Computed values

| Compound | Space group | System | Method | Remark | True stress at 1% tensile strain [GPa] | True stress at 2.5% tensile strain [GPa] | True stress at 5% tensile strain [GPa] | True stress at 7.5% tensile strain [GPa] | True stress at 10% tensile strain [GPa] | True stress at 12.5% tensile strain [GPa] |
|---|---|---|---|---|---|---|---|---|---|---|
| ruthenium | No. 194 | ordered alloy formed by replacing 1 out of every 16 Ru atoms with Y, neutral Ru15Y cell of symmetry P-6m2, in tension along [0001], other stresses relaxed | r²SCAN | run without spin, though a magnetic state lies lower at the highest stress | 4.22 | 10.1 | 18.3 | 24.0 | 26.8 | 27.8 |